Simulation summary

FeRuNi2Au4 (P4mm) (1 + 1 superlattice) was studied in PBEsol, where its net magnetic moment μ equals 0.44 μB per atom. Ti10VCr (P-62m) (1 + 1 superlattice) was studied in LDA, where its net magnetic moment μ equals 0.21 μB per atom. Within r2SCAN+D3(BJ), ordered Hf0.5Ti0.5Br3 (P-31m) (remark: doubtful: the k-mesh, or the interpolation on it, may be too coarse) is found to have a net magnetic moment μ of 0.07 μB per atom. VSe2 (P-3m1) was studied in r2SCAN+D3(BJ), where its net magnetic moment μ equals 0.36 μB per atom.